Computed values

When orthorhombic Pa2BeSi3 [Pmm2, #25] is calculated with r2SCAN, the mean atomic volume is 17.8 Å³ per atom. We ran r2SCAN+U on monoclinic Ca2PuO5 [C2/c, #15] and found that its mean Bader effective charge QB of Ca is 1.61 e, its mean Bader effective charge QB of Pu is 2.68 e and its mean Bader effective charge QB of O is -1.18 e. When monoclinic Li2YScSe4 [P2/m, #10] is calculated with r2SCAN, the me* along b is 0.53 mₑ, the c-axis electron effective mass is 0.58 mₑ and the electron effective mass perpendicular to the bc plane is 0.89 mₑ. We ran r2SCAN on MgTi4GaC2 [P-6m2] and found that its ⟨ε2^inter⟩ (800–2500 nm) is 27. We ran r2SCAN on monoclinic Zr2Cu2P3 [C2/m, #12] and found that its bare intraband plasma frequency ħω_p is 2.43 eV, its minimum unscreened plasma energy over polarizations is 2.20 eV, its lowest plasmon excitation energy is 19.05 eV, its solar absorptivity of the opaque material is 50 %, its daylight transmission at 10 nm thickness is 27 % and its spectral width of the indefinite-permittivity range is 0.00 eV. When La4Rh7As6 [Im-3m] is calculated with r2SCAN, the real dielectric function ε1(633 nm) is -1.8 and the imaginary dielectric function ε2(633 nm) is 16. We ran r2SCAN on Ca2Ni3CuSn4 [P-4m2] and found that its N(EF) with SOC is 0.48 per eV per atom. When trigonal Mg3RhPt2 [P-3m1, #164] is calculated with r2SCAN, the ε2 at 0.5 eV excluding the intraband (Drude) term is 26, the ε2 at 0.75 eV excluding the intraband (Drude) term is 35, the ε2 at 1 eV excluding the intraband (Drude) term is 42, the ε2 at 1.25 eV excluding the intraband (Drude) term is 36, the ε2 at 1.5 eV excluding the intraband (Drude) term is 28 and the ε2 at 2 eV excluding the intraband (Drude) term is 18.